r2SCAN run on amorphous InGaZnO4 quenched at 270 K/ps, Zn atom (bonded to 4 O; 3.71 Å from the defect) at an O vacancy (charge 0; the missing O was bonded to 1 In and 2 Ga; nearest metals Ga at 1.7 Å, In at 2.0 Å, Ga at 2.1 Å, Ga at 3.0 Å and Zn at 3.3 Å) (remark: not checked against measurements; a learned potential made the glass; with the core hole its sign may differ) finished: initial-state zinc 1s core-electron binding energy minus its mean value in the film without defects = 0.09 eV, initial-state Zn 1s core-level binding energy shift relative to the same atom in the defect-free structure = -0.28 eV
r²SCAN on r²SCAN+rVV10 geometries run on HfO2(-111) (monoclinic, hydroxylated, 2.3 terminal OH nm⁻² + 2.3 bridging OH nm⁻²), intact adsorbed AlCl3, coverage 0.76 per nm² finished: vacuum level (VL) shift due to the adsorbate, referenced to the adsorbate-free surface = 0.93 eV
transition-state theory on rev-vdW-DF2//r²SCAN+rVV10 run on Mo (110), bare, MoO2Cl2 adsorbed on a full inhibitor layer of butanal (bound by butanal → C4H7O* + ½ H2; 5.9 per nm²), less one molecule per cell,, 1.54 nm² cell, gas at 10 Pa (remark: not checked against measurements; the adsorbed precursor is ionized, so this holds only at about one per cell; with estimated vibrations) finished: log10 of the equilibrium fractional coverage of the molecular (non-dissociated) precursor state at 400 °C, ignoring its reactions = -8.6
r²SCAN+rVV10 run on SiO2(101) surface (α-cristobalite) bearing 4.9 OH/nm² as single silanols, reaction O-H* + SiMe3(OEt) → O-SiMe2(OEt)* + CH4 (first ligand exchange), 1.63 nm² cell finished: Si–O distance for the bond formed in the reaction, in the product = 1.62 Å
rev-vdW-DF2 run on the reaction AlF* → Al* + F* on Ru(0001) (remark: this method missed its lab check) finished: activation energy from the adsorbed reactant = 1.83 eV, apparent activation barrier, referenced to the gas-phase reactant = -1.07 eV
ωB97M-V//r²SCAN+rVV10 run on B2H6 adsorbed on Si(100)-(2×1), with one H on each dimer atom, coverage 0.85 per nm², intact (remark: not checked against measurements) finished: adsorption energy (negative if bound) = -0.26 eV